First-principles data

| Crystal | Symmetry | System | Method | Remark | Result | experimental value |
|---|---|---|---|---|---|---|
| LaTiSi2 | Pmn21 | (110) surface plane, 10.1 Å thick layer | DFT-PBE | - | average DOS within approximately ±0.2 eV of the Fermi level 0.780 states/eV per atom | - |
| 1T-TiSe2 | - | two-dimensional crystal, 1L | rSCAN | - | average DOS within approximately ±0.2 eV of the Fermi level 0.252 states/eV per atom | - |
| CeRu2Si2 | I4/mmm | - | DFT-PBE | doubtful | average DOS within approximately ±0.2 eV of the Fermi level 1.147 states/eV per atom; spin polarization near the Fermi level 37.43 % | - |
| PdNi3 | - | (110)-oriented film, thickness ≈ 8 Å, indexed as {111} in the underlying cubic cell, Pt substituted for the outermost Pd | DFT-PBE | - | average DOS within approximately ±0.2 eV of the Fermi level 1.704 states/eV per atom; spin polarization near the Fermi level -78.93 %; maximum local spin moment 0.769 μ_B | - |
| CoAl2 | P-3m1 | - | BLYP | - | average DOS within approximately ±0.2 eV of the Fermi level 0.627 states/eV per atom; avg. Fermi velocity vF 4.493 10⁵ m/s; spin polarization near the Fermi level -10.56 %; maximum local spin moment 0.568 μ_B | - |
| HfNbCN | P-6m2 | (11-20) surface plane, 5.6 Å thick layer | DFT-PBE | - | average DOS within approximately ±0.2 eV of the Fermi level 0.363 states/eV per atom | - |
| AuBe | P213 | (001) surface plane, 4.7 Å thick layer | DFT-r2SCAN | doubtful | average DOS within approximately ±0.2 eV of the Fermi level 0.359 states/eV per atom | - |
| MoN | P63/mmc | (10-10) surface plane, 7.4 Å thick layer | r2SCAN+rVV10 | - | average DOS within approximately ±0.2 eV of the Fermi level 0.572 states/eV per atom | - |
| Hf3Sb | P63/mmc | (0001) surface, 10.3 Å film | DFT-PBEsol | - | average DOS within approximately ±0.2 eV of the Fermi level 0.751 states/eV per atom | - |
| PtGe2 | Pnnm | (001) surface plane, 11.7 Å thick layer | RPBE | - | average DOS within approximately ±0.2 eV of the Fermi level 0.472 states/eV per atom | - |
| TiCoCuAl | P4mm | (110) surface plane, 4.0 Å thick layer | r2SCAN+rVV10 | - | average DOS within approximately ±0.2 eV of the Fermi level 0.782 states/eV per atom | - |
| rock-salt TiN | Fm-3m | (001) surface plane, 10.6 Å thick layer | DFT-PBEsol | - | average DOS within approximately ±0.2 eV of the Fermi level 0.428 states/eV per atom | - |
| WTiO4 | Pmma | (100) surface plane, 5.9 Å thick layer | DFT-PBEsol | - | average DOS within approximately ±0.2 eV of the Fermi level 0.179 states/eV per atom | - |
| Zn | - | (10-10) film, about 11 Å thick, with Mg for the outermost Zn | rev-vdW-DF2 | - | average DOS within approximately ±0.2 eV of the Fermi level 0.320 states/eV per atom | - |
| Ag2CuSn | P21/m | - | RPBE | - | average DOS within approximately ±0.2 eV of the Fermi level 0.243 states/eV per atom | - |
| ScNbB2 | Pmn21 | - | DFT-PBE | - | average DOS within approximately ±0.2 eV of the Fermi level 0.593 states/eV per atom | - |
| Y2C electride | R-3m | - | DFT-r2SCAN | - | average DOS within approximately ±0.2 eV of the Fermi level 0.773 states/eV per atom; avg. Fermi velocity vF 2.294 10⁵ m/s | - |
| Nb2CN | P3m1 | (11-20) surface, 6.5 Å film | DFT-PBE | - | average DOS within approximately ±0.2 eV of the Fermi level 0.532 states/eV per atom | - |
| Ta3NbC4 | C2/m | (010) surface plane, 7.9 Å thick layer | DFT-PBEsol | - | average DOS within approximately ±0.2 eV of the Fermi level 0.497 states/eV per atom | - |
| HfMoAs2 | Imm2 | (010) surface, 7.1 Å film | DFT-PBEsol | - | average DOS within approximately ±0.2 eV of the Fermi level 0.703 states/eV per atom | - |
| zeta′-Ag2Ga | - | - | DFT-PBE | doubtful | average DOS within approximately ±0.2 eV of the Fermi level 0.296 states/eV per atom | - |
| Ru2Cu3Al5 | C2/m | (110) surface plane, 11.9 Å thick layer | BLYP | - | average DOS within approximately ±0.2 eV of the Fermi level 0.384 states/eV per atom | - |
| FeCoSi4 | R-3m | (11-20) surface plane, 7.6 Å thick layer | DFT-PBEsol | doubtful | average DOS within approximately ±0.2 eV of the Fermi level 0.664 states/eV per atom | - |
| Cu2As | P4/nmm | (100) surface, 3.8 Å film | DFT-PBEsol | - | average DOS within approximately ±0.2 eV of the Fermi level 0.860 states/eV per atom | - |
| NiO | Fm-3m | - | DFT-PBE | not the ground state; doubtful | average DOS within approximately ±0.2 eV of the Fermi level 0.757 states/eV per atom; avg. Fermi velocity vF 3.330 10⁵ m/s; spin polarization near the Fermi level -9.71 %; maximum local spin moment 1.218 μ_B | ordered moment = 1.77 μB (for Ni) |
| Sn2Si3C4Ge | R3m | - | DFT-r2SCAN | - | average DOS within approximately ±0.2 eV of the Fermi level 0.103 states/eV per atom | - |
| WP | P-6m2 | (11-20) surface plane, 6.4 Å thick layer | DFT-PBEsol | - | average DOS within approximately ±0.2 eV of the Fermi level 0.588 states/eV per atom | - |
| TiSi | Cmmm | (100) surface, 7.2 Å film | DFT-PBEsol | - | average DOS within approximately ±0.2 eV of the Fermi level 0.692 states/eV per atom | - |
| PdNiGe2 | - | (100)-oriented film, slab thickness of about 9 Å, indexed in the ordered cell, Ni atoms nearest the surface replaced with Co | DFT-PBE | - | average DOS within approximately ±0.2 eV of the Fermi level 0.618 states/eV per atom | - |
| Fe | Im-3m | (001) surface plane, 13.8 Å thick layer | WC | - | average DOS within approximately ±0.2 eV of the Fermi level 1.259 states/eV per atom; spin polarization near the Fermi level 0.83 %; maximum local spin moment 2.633 μ_B | - |
| InAlNSb | P3m1 | - | DFT-PBEsol | - | average DOS within approximately ±0.2 eV of the Fermi level 0.235 states/eV per atom; Voigt–Reuss–Hill shear modulus 22.31 GPa; Young's modulus (Voigt–Reuss–Hill average) 60.45 GPa; elastic constant C11 94.09 GPa; elastic constant C12 56.32 GPa; elastic constant C13 46.99 GPa | - |
| AuAg | - | (11-20)-oriented film, with a thickness of about 7 Å | DFT-PBE | doubtful | average DOS within approximately ±0.2 eV of the Fermi level 0.342 states/eV per atom | - |